Computed values

[r2SCAN+rVV10] Pb(HF)2(AsF6)2 (P-1): electrons per atom (filled shells, As 4p) = 0.9, band centre from the valence band top (filled shells, As 4p) = -5.06 eV, electrons per atom (filled shells, H 1s) = 0.3, band centre from the valence band top (filled shells, H 1s) = -5.68 eV, electrons per atom (filled shells, F 2p) = 5.5, band centre from the valence band top (filled shells, F 2p) = -2.31 eV
[r2SCAN+rVV10] TlCaAsCl6 (P312): electrons per atom (filled shells, Tl 6s) = 2.0, band centre from the valence band top (filled shells, Tl 6s) = -3.18 eV, electrons per atom (filled shells, Tl 6p) = 0.7, electrons per atom (filled shells, As 4s) = 2.0, band centre from the valence band top (filled shells, As 4s) = -9.40 eV, electrons per atom (filled shells, As 4p) = 2.2